A P_Al center in alpha-Al2O3 in #167 (charge state -2) was studied in DFT-r2SCAN (remark: such values missed their lab check), where its initial-state O 1s core-level binding-energy shift relative to the perfect crystal, averaged over 3 atoms 1.9 Å from the defect center equals -0.62 eV, its average initial-state O 1s core-level shift (CLS, binding-energy scale) from pristine bulk for 3 atoms in the shell 2.8 Å from the defect center, lower in value of the shell's 2 environments equals -1.86 eV, its oxygen 1s initial-state chemical shift in binding energy, referenced to the perfect lattice and averaged over the 3 atoms in the higher-valued of 2 distinct sets lying 2.8 Å from the centre of the defect equals -0.49 eV, its initial-state O 1s core-level binding-energy shift relative to the perfect crystal, averaged over 3 atoms 4.6 Å from the defect center equals -0.98 eV and its O 1s XPS binding energy shift from the pristine host (initial-state approximation, one atom 4.7 Å away from the defect center) equals -0.98 eV.